{"formula": "amorphous Si3N4 with 4.3 NH2 and 4.3 NH per nm²", "case": "reaction N-H* + HfCp(NMe2)3 → N-Hf(C5H5)(NMe2)2* + HNMe2 (HfCp(NMe2)3 = (cyclopentadienyl)tris(dimethylamido)hafnium) at a full inhibitor layer of methanesulfonic acid (bound by MeSO3H + NH2* → CH3SO3* + NH3; 3.4 per nm²), less one molecule per cell,, 1.16 nm² cell, gas at 10 Pa", "xc": "transition-state theory on r2SCAN+rVV10", "remark": "not checked against measurements; its edge-sharing tetrahedra may be unusually reactive; no saddle was found; one patch of a glass that a learned potential made; the products lie above the transition state; the slab has a lower form; with estimated vibrations", "log10 of the reaction probability per collision (250 °C)": -18.9}
{"formula": "aqueous cleavage of the Si-H bond of Si(OSiH3)3-H (a cluster model of silicon's native oxide) by HF2⁻ with NH4⁺", "case": "explicit solvation by 3 extra waters, 1 molar etchant in preassociated form, associative channel", "xc": "ωB97M-V/C-PCM//B3LYP-D4", "remark": "this method missed its lab check", "Gibbs energy barrier at 25 °C (largest rise from the reactants or any minimum reached first) [kJ/mol]": 84.6, "log10 of the Eyring rate per bond in s⁻¹ (25 °C, 1 mol/L of preassociated etchant)": -2.0}
{"formula": "gas-phase dissociative ionization e⁻ + SiMe2Br2 → SiMe2Br⁺ + Br + 2 e⁻", "xc": "ωB97M-V//ωB97X-D3(BJ)", "remark": "not checked against measurements", "thermochemical threshold energy at 0 K [eV]": 10.72}
{"formula": "amorphous WO₃ with 4.1 OH/nm² (model of the native oxide on W)", "case": "reaction O-H* + MoO2Cl2 → O-MoO2Cl* + HCl at a full inhibitor layer of acetic acid (bound by AcOH + OH* → C2H3O2* + H2O; 3.4 per nm²), 10 Pa gas pressure, 1.46 nm² cell", "xc": "transition-state theory on rev-vdW-DF2//r2SCAN+rVV10", "remark": "not checked against measurements; an unconfirmed saddle; one patch of a glass that a learned potential made; with estimated vibrations", "log10 of the net rate per site in s⁻¹, ignoring competing reactions (250 °C)": -8.6, "log10 of the net rate per site in s⁻¹, ignoring competing reactions (400 °C)": -6.9, "log10 of the net rate per site in s⁻¹, ignoring competing reactions (550 °C)": -5.7}
{"formula": "amorphous multicomponent oxide with In, Ga and Zn cations in a mole ratio of 1:2:1", "case": "O atom (bonded to 1 In, 1 Ga and 2 Zn; 3.69 Å from the defect) at interstitial H (charge -1; as H on metal; nearest metals In at 1.8 Å, Ga at 2.2 Å, Ga at 2.7 Å, Zn at 3.1 Å and In at 3.1 Å)", "xc": "LAK on r2SCAN geometries", "remark": "such values missed their lab check; a learned potential made the glass; usually not the lowest form at this charge", "quadrupole coupling C_Q of ¹⁷O [MHz]": -1.67}
{"formula": "wurtzite Al0.75Sc0.25N with Ga on 16.7% of the cation sites", "case": "(0001) film at +1% biaxial strain, one quasi-random Al28Sc12Ga8N48 cell, single domain", "xc": "r²SCAN", "remark": "not checked against measurements", "elastic constant C11 [GPa]": 312, "elastic constant C12 [GPa]": 134, "elastic constant C13 [GPa]": 121, "elastic constant C33 [GPa]": 238, "elastic constant C44 [GPa]": 105}
{"formula": "gas-phase dissociative electron attachment e⁻ + TMCTS → C3H13O4Si4 (SMILES C[SiH]1O[SiH]O[SiH](C)O[SiH](C)O1) + CH3⁻", "case": "parent molecule: 2,4,6,8-tetramethylcyclotetrasiloxane", "xc": "r2SCAN-D4//ωB97X-D3(BJ)", "remark": "not checked against measurements", "thermochemical threshold energy at 0 K [eV]": 3.87}
{"formula": "amorphous multicomponent oxide with In, Ga and Zn cations in a mole ratio of 5:1:6", "case": "O atom (bonded to 4 Zn at 1.95 to 2.10 Å), pristine, quenched model 3", "xc": "r²SCAN", "remark": "such values missed their lab check; a learned potential made the glass", "quadrupole coupling C_Q of ¹⁷O [MHz]": 1.37, "field-gradient asymmetry η": 0.54}
{"formula": "electron-induced fragmentation of a free Ir(OAc)₂ molecule into Ir(OAc) + OAc⁺ + 2e⁻ with the ion in a rearranged structure", "xc": "B2GP-PLYP-D3(BJ)//ωB97X-D3(BJ)", "remark": "not checked against measurements; a ground state's spin is unsure", "thermochemical threshold energy at 0 K [eV]": 12.72}
{"formula": "Mg and Si co-doped wurtzite GaN (16.7% and 16.7% of cation sites, respectively)", "case": "(0001) film, biaxial strain ε = +2%, one Ga₃₂Mg₈Si₈N₄₈ quasirandom cell, no domain walls", "xc": "r²SCAN", "remark": "the same calculation in r2SCAN+rVV10 missed its lab check", "piezoelectric constant d33,f of a clamped film (along its normal) [pm/V]": 3.66}
{"formula": "the aqueous cleavage of the Si-O bond of Si(OH)F2-OSiH3 (a cluster model of SiO2) by water (helped by NH3)", "case": "3 further explicit waters, etchant at 1 mol/L, associative path", "xc": "PBE0-D3(BJ)/SMD//B3LYP-D4", "remark": "this method missed its lab check", "Gibbs energy of the reactant complex relative to the separated reactants (25 °C) [kJ/mol]": -12.2, "Gibbs energy of the first transition state relative to the separated reactants (Si-O forms and H transfer, 25 °C) [kJ/mol]": 36.1, "Gibbs energy of the intermediate relative to the separated reactants (adduct, 25 °C) [kJ/mol]": -18.7, "Gibbs energy of the second transition state relative to the separated reactants (Si-O breaks, 25 °C) [kJ/mol]": 36.9, "Gibbs energy of the product complex relative to the separated reactants (25 °C) [kJ/mol]": -3.3}
{"formula": "gaseous MgF", "case": "name: magnesium monofluoride", "xc": "ωB97M-V//ωB97X-D3(BJ)", "remark": "not checked against measurements", "vertical ionization energy [eV]": 7.81, "adiabatic ionization energy [eV]": 7.76, "vertical electron affinity [eV]": 1.37, "adiabatic electron affinity [eV]": 1.41, "anion vertical detachment energy [eV]": 1.45}
{"formula": "diamond-cubic Ge", "sg": "Fd-3m", "case": "B on Ge's site, charge -1, no free-carrier scattering", "xc": "PBEsol (partly with r2SCAN force constants) + T-matrix and Boltzmann transport", "remark": "the same calculation in r2SCAN missed its lab check on dopants that give free carriers; from a small supercell, whose images affect the defect strongly; the host's gap nearly or wholly closes in this functional", "lattice thermal conductivity at 300 K (1e17 defects/cm³) [W/(m K)]": 49.9, "lattice thermal conductivity at 300 K (1e18 defects/cm³) [W/(m K)]": 49.8, "lattice thermal conductivity at 300 K (1e19 defects/cm³) [W/(m K)]": 48.4, "lattice thermal conductivity at 300 K (1e20 defects/cm³) [W/(m K)]": 40.3, "lattice thermal conductivity at 300 K (1e21 defects/cm³) [W/(m K)]": 22.9}
{"formula": "amorphous multicomponent oxide with In, Ga and Zn cations in a mole ratio of 2:2:1", "case": "O atom (bonded to 3 In and 1 Ga; 2.68 Å from the defect) at interstitial H (charge -1; as H on metal; nearest metals Ga at 1.8 Å, In at 2.0 Å, In at 2.7 Å, In at 3.0 Å and Ga at 3.0 Å)", "xc": "HSE06 on r2SCAN geometries", "remark": "such values missed their lab check; a learned potential made the glass; usually not the lowest form at this charge", "quadrupole coupling C_Q of ¹⁷O [MHz]": 3.58}
{"formula": "Ca and Si co-doped wurtzite AlN (12.5% and 12.5% of cation sites, respectively)", "case": "no applied stress, one SQS realization with cell contents Al₃₆Ca₆Si₆N₄₈", "xc": "r²SCAN", "remark": "not checked against measurements", "lattice constant a [Å]": 3.169, "lattice constant c [Å]": 5.055}
{"formula": "NO adsorbed on Mo(321)", "case": "lateral cell area: 1.11 nm²", "xc": "optB88-vdW//rev-vdW-DF2", "mean adsorption energy per adsorbate (negative if bound) (5.4 per nm²) [eV]": -3.67, "mean adsorption energy per adsorbate (negative if bound) (9.0 per nm²) [eV]": -3.47, "mean adsorption energy per adsorbate (negative if bound) (10.8 per nm²) [eV]": -3.45, "mean adsorption energy per adsorbate (negative if bound) (16.2 per nm²) [eV]": -2.65}